Calculated properties

r2SCAN run on TaOsC (P3) finished: formation energy from the elements = -0.41 eV atom⁻¹
r2SCAN+U run on Al₃MoO₆ (Pna2₁) finished: formation energy from the elements = -2.98 eV atom⁻¹
r2SCAN+U run on Mn2IrO6 (Pnnm) finished: formation energy from the elements = -1.56 eV atom⁻¹
r2SCAN run on Ti₃CrC (P2₁/m) finished: formation energy from the elements = -0.39 eV atom⁻¹
r2SCAN+rVV10 run on RuSiO5 (P21) finished: formation energy from the elements = -1.77 eV atom⁻¹
r2SCAN run on CaLaO₂ (P3̄m1) finished: formation energy from the elements = -3.11 eV atom⁻¹
r2SCAN run on BiInO3 (Pnma) finished: formation energy from the elements = -1.53 eV atom⁻¹
r2SCAN run on YPtGe (Pmmn) finished: formation energy from the elements = -1.24 eV atom⁻¹
r2SCAN+rVV10 run on PdTiS2 (P4/mmm) finished: formation energy from the elements = -0.86 eV atom⁻¹
r2SCAN+U run on BaCoInO4 (Pna21) finished: formation energy from the elements = -1.90 eV atom⁻¹
r2SCAN+rVV10 run on BAsO4 (Cc) finished: formation energy from the elements = -1.85 eV atom⁻¹
HSE06+D3 run on CoSnF₇ (P2₁/c) finished: formation energy from the elements = -2.38 eV atom⁻¹
r2SCAN run on Hf₃N (P2/m) finished: formation energy from the elements = -0.95 eV atom⁻¹
r2SCAN+U run on Bi₂FeO₅ (Pmc2₁) finished: formation energy from the elements = -1.32 eV atom⁻¹
r2SCAN run on CoNi₅Si₃ (P2₁/m) finished: formation energy from the elements = -0.50 eV atom⁻¹
r2SCAN run on Zn₂Co₃IrS₈ (P4₃32) finished: formation energy from the elements = -0.65 eV atom⁻¹